Compound, Case, Functional, Remark, Thermodynamic threshold energy at 0 K [eV]
the gas-phase dissociative electron attachment e⁻ + NMe3 → CH2NMe2⁻ + H, parent molecule: trimethylamine, CCSD(T)//ωB97X-D3(BJ), not checked against measurements, 4.13
gas-phase dissociative electron attachment e⁻ + InCl2(OtBu) → InCl2 + OtBu⁻, -, ωB97M-V//ωB97X-D3(BJ), not checked against measurements, 1.27
gas-phase dissociative ionization e⁻ + ZnMe(OiPr) → Zn(OiPr)⁺ + CH3 + 2 e⁻, -, B2GP-PLYP-D3(BJ)//ωB97X-D3(BJ), not checked against measurements, 11.19
gas-phase dissociative electron attachment e⁻ + GeMe3(StBu) → GeMe2(StBu)⁻ + CH3, -, r2SCAN-D4//ωB97X-D3(BJ), not checked against measurements, 1.29
"dissociative electron ionisation of an isolated NClBr molecule into NCl⁺, atomic bromine and 2 outgoing electrons", -, PBE0-D3(BJ)//ωB97X-D3(BJ), not checked against measurements, 12.49
the gas-phase dissociative ionization e⁻ + SnCl3(NEtMe) → SnCl2(NEtMe) + Cl⁺ + 2 e⁻, -, r2SCAN-D4//ωB97X-D3(BJ), not checked against measurements, 16.14
gas-phase dissociative electron attachment e⁻ + C4F10 → n-C3F7 + CF3⁻, parent molecule: decafluorobutane, r2SCAN-D4//ωB97X-D3(BJ), not checked against measurements, 2.01
gas-phase dissociative ionization e⁻ + MoPhCl5 → MoPhCl4⁺ (rearranged) + Cl + 2 e⁻, -, r2SCAN-D4//ωB97X-D3(BJ), not checked against measurements, 9.28
the gas-phase dissociative ionization e⁻ + Ni(CO)2(thf) → Ni(CO)(thf) + CO⁺ + 2 e⁻, thf: tetrahydrofuran, r2SCAN-D4//ωB97X-D3(BJ), not checked against measurements, 15.54
gas-phase ion-pair formation e⁻ + HfCp(OMe)3 → Hf(OMe)3⁺ + Cp⁻ + e⁻, -, ωB97M-V//ωB97X-D3(BJ), not checked against measurements, 8.38
EI fragmentation IrF₂(OH) + e⁻ → [OH]⁺ + IrF₂ + 2e⁻ (gas phase), -, ωB97M-V//ωB97X-D3(BJ), not checked against measurements, 15.41
gas-phase dissociative electron attachment e⁻ + nPrNH2 → C2H5 + CH2NH2⁻, parent molecule: propylamine, PBE0-D3(BJ)//ωB97X-D3(BJ), not checked against measurements, 3.98
gas-phase dissociative ionization e⁻ + LaMe → La⁺ + CH3 + 2 e⁻, -, B2GP-PLYP-D3(BJ)//ωB97X-D3(BJ), not checked against measurements; an atom's spin-orbit lowering may be too small, 8.26
the gas-phase dissociative ionization e⁻ + RhOF → RhO⁺ + F + 2 e⁻, -, ωB97M-V//ωB97X-D3(BJ), not checked against measurements, 12.72
gas-phase dissociative electron attachment e⁻ + SiF2(NHtBu) → SiF(NHtBu)⁻ + F, -, B2GP-PLYP-D3(BJ)//ωB97X-D3(BJ), not checked against measurements, 4.84
gas-phase dissociative ionization e⁻ + Ru(CO)3(PMe3) → Ru(CO)3⁺ + PMe3 + 2 e⁻, -, B2GP-PLYP-D3(BJ)//ωB97X-D3(BJ), not checked against measurements, 10.23